When Na3CuI4 [R-3m, no. 166] (in the unit cell of Ag3CuI4) is calculated with DFT (PBE), the average nearest-neighbor distance ⟨dNN⟩ is 3.000 angstrom and the Na-site bond length averaged over the 6 nearest neighbours is 3.083 angstrom.

When Au6In4SnBi [C2/m, no. 12] is calculated with DFT (PBE), the heat of formation is -0.08 eV/atom.

When HgZnS2 [P3m1] is calculated with GLLB-SC, the theoretical E_gap is 1.09 eV.

When L10 NiFe ([110]–[001] shear strain: +1.8%) is calculated with EAM (force field), the lowest zone-center optical phonon frequency (negative if imaginary) is 364.1 1/cm.